Simulation summary

Crystal & Space group & Case & Theory & Remark & ⁶⁹Ga nuclear quadrupole coupling eQV_zz/h [MHz] & net unpaired spin inside the atomic Voronoi polyhedron [electrons] \\
\hline
wurtzite GaN & P6$_3$mc, no. 186 & fluorine–vacancy complex (F$_{\mathrm{N}}$–Va$_{\mathrm{Ga}}$), charge +1, spin 1, about Cs symmetry, nucleus: Ga with 4 N at 1.87 to 1.98 Å, 4.68 Å from the atom with the most spin & r²SCAN on HSE06 geometries & the ground state is unsure & -23.3 & 0.001 \\